PBEsol ΔSCF on r2SCAN+rVV10 geometries predicts that a surface Co atom (bonded to H and 9 Co; level with the adsorbate-free surface's top heavy atom; one of 2 alike) beside the adsorbed product of the step NMe2* → MeN=CH2* + H* (earlier: NMe2 is adsorbed alone) on clean Co(0001) surface (at a coverage of 1.19/nm²) (remark: its lab check passed, but had no case like this; its calibration, in a metal, may not carry over; the product may have lower forms; about the mean of a spin-split line) has a Co 2p3/2 binding energy (referenced to the Fermi level, calibrated to one measured line) of 778.21 eV.